Simulation summary

We ran r²SCAN on ErTmO2Se (space group P21/m) and found that its electron DOS effective mass is 1.3 m₀, its Nc at 300 K is 3.7e+19 cm^-3, its energy separation between the two lowest conduction bands is 0.00 eV, its hole effective mass is 0.81 m₀, its valence-band density-of-states effective mass is 2.6 m₀ and its valence band effective density of states Nv at 300 K is 1.1e+20 cm^-3.

When AcPt3Zn2 (space group P6/mmm, No. 191) is calculated with r²SCAN, the density of states at the Fermi level is 0.32 per eV per atom.